DFT results

| Formula | Symmetry | Method | Remark | net magnetic moment μ [Bohr magnetons per atom] |
|---|---|---|---|---|
| TlY16Ni14PaO56 | C2/m, No. 12 | r2SCAN+U | - | 0.0 |
| Sc3Zr2ZnSb3 | P63/mcm, No. 193 | r2SCAN+rVV10 | the magnetic order is undecided | 0.1 |
| Ba3In2O5Cl2 | I4/mmm, No. 139 | DFT-r2SCAN | - | 0.0 |
| lithium indium diselenide | Fd-3m, No. 227 | DFT-r2SCAN | - | 0.0 |
| Bi2ThO4Te | P4/mmm, No. 123 | DFT-HSE06 | - | 0.0 |
| Ti4Pt4AlGe3 | P-43m | DFT-r2SCAN | - | 0.1 |
| Zn2AlVN4 | Pc | DFT-r2SCAN | - | 0.0 |
| LiIr2Sn2Ge2 | Cmce, No. 64 | DFT-r2SCAN | - | 0.0 |
| InNbWO6 | Ima2, No. 46 | r2SCAN+U | - | 0.0 |
| K6Ta4O13 | P4/mmm, No. 123 | DFT-HSE06 | - | 0.0 |
| GeOsS | P212121, No. 19 | r2SCAN+rVV10 | - | 0.0 |
| BiAl(BO3)2 | R-3 | DFT-HSE06 | - | 0.0 |
| Ba6Mo5O20(BO3) | P-1 | r2SCANh | the magnetic order is undecided | 0.0 |
| YPd | Pnma | DFT-r2SCAN | - | 0.0 |
| FeCo3 | Fm-3m | DFT-r2SCAN | - | 2.1 |
| Sc5Si6 | Cmmm, No. 65 | DFT-r2SCAN | - | 0.0 |